When the conversion of surface-bound SiH4 to surface-bound SiH3 and one H adatom on Ir(111) with acac preadsorbed at an areal density of 1.9 nm⁻² (1.61 nm² cell, acac: acetylacetonate) is calculated with optB88-vdW//rev-vdW-DF2 (remark: the same calculation in rev-vdW-DF2 missed its lab check on clean surfaces' barriers; an adsorbed state may be short-lived; it may split as it lands; the path may rise further; only an estimate, as no saddle converged), the E_a from the adsorbed reactant is 0.16 eV.
We ran RPBE//rev-vdW-DF2 on CH3CCH(ads) → CH2CCH(ads) + H(ads) on tetragonal MoSi2(110) (Mo/Si termination) and found that its E_a from the adsorbed reactant is 1.12 eV and its TS energy vs. gas-phase reactant is -0.93 eV.
We ran r2SCAN+rVV10//rev-vdW-DF2 on the elementary step Rh(acac)(CO)2* → Rh(CO)2* + acac* on Rh(211) predosed with O to 7.9 per nm² (1.78 nm² cell, acac: acetylacetonate) (remark: the same calculation in rev-vdW-DF2 missed its lab check on clean surfaces' barriers; the surface itself rearranges; DFT didn't follow the whole path; the slab's lower magnetic state isn't used) and found that its E_a from the adsorbed reactant is 0.62 eV and its TS energy vs. gas-phase reactant is -1.40 eV.
We ran rev-vdW-DF2 on the decomposition of surface-bound SiClCH3 to surface-bound CH3 and SiCl on silicon-terminated Mo5Si3(110) (remark: this method missed its lab check) and found that its E_a from the adsorbed reactant is 1.56 eV.
We ran RPBE//rev-vdW-DF2 on the MoO2Cl* → MoOCl* + O* elementary reaction on Si-terminated Mo3Si ((110) facet) with an O precoverage of 8.9 per nm² (1.35 nm² cell) (remark: the surface itself rearranges; the layer rearranges into a higher form than its reference, and a lower one may exist; the layer has a lower arrangement that the search missed; the barrier may be far too high, as the path may not begin at the reactant's lowest pose) and found that its E_a from the adsorbed reactant is 0.60 eV.
We ran rev-vdW-DF2 on the dissociation of adsorbed Si2H6 into adsorbed SiH3SiH2 and H on I-precovered Mo(110) (6.2 I atoms per nm²) (1.12 nm² cell) (remark: this method missed its lab check on clean surfaces' barriers; it may split as it lands; the saddle is mainly another motion than the bond's breaking; a reactant or product has no intact minimum) and found that its E_a from the adsorbed reactant is 0.08 eV.
When the reaction (EtCp)* → CH3CH2CCHCHCHCH* on Co/Si-terminated CoSi2(110) is calculated with r2SCAN+rVV10//rev-vdW-DF2 (remark: the same calculation in rev-vdW-DF2 missed its lab check), the E_a from the adsorbed reactant is 0.57 eV.
When the reaction Ru(C2H5)Cp(CO)2* → RuCp(CO)2* + C2H5* on Ru(10-15) precovered with 4.1 C2H5 per nm² (1.69 nm² cell) is calculated with RPBE//rev-vdW-DF2 (remark: the reactant is unbound in this method, so this means little), the E_a from the adsorbed reactant is 0.75 eV.
When hydrogen loss from adsorbed cyclo[CH2CH2CH2CH2CH2] forming cyclo[CH2CH2CH2CH2CH]* and H* on Al/Cu-terminated θ-CuAl2(101) is calculated with RPBE//rev-vdW-DF2 (remark: the reactant is unbound in this method, so this means little), the E_a from the adsorbed reactant is 1.69 eV.
We ran RPBE//rev-vdW-DF2 on the NiSi2(111) surface reaction NiCl2* → NiCl* + Cl* (Si-terminated slab, 15.6 at./nm² of preadsorbed Si) (1.15 nm² cell) (remark: an adsorbed state may be short-lived; it may split as it lands) and found that its E_a from the adsorbed reactant is 0.02 eV.
We ran RPBE//rev-vdW-DF2 on the reaction NiCp(NO)* → Ni(cyclo[CCHCHCHCH])(NO)* + H* on Al-terminated NiAl(100) (remark: an adsorbate's ring lies on the surface, and has nearly left its metal; it probably has a faster way to split) and found that its E_a from the adsorbed reactant is 1.17 eV.
We ran r2SCAN+rVV10//rev-vdW-DF2 on the surface reaction SiF3N(CH3)2(a) → N(CH3)2(a) + SiF3(a) on NiSi(010) terminated by both Ni and Si atoms (cell with b < a < c) (remark: the same calculation in rev-vdW-DF2 missed its lab check) and found that its E_a from the adsorbed reactant is 0.21 eV and its TS energy vs. gas-phase reactant is -0.59 eV.